DFT results

With rev-vdW-DF2, we obtain for Ir(hfac)(CO) adsorbed on Ir(211) (hfac: hexafluoroacetylacetonate) an internal Ir-O bond length of the adsorbate of 2.00 angstrom and a longest C-F bond length in the adsorbate of 1.36 angstrom.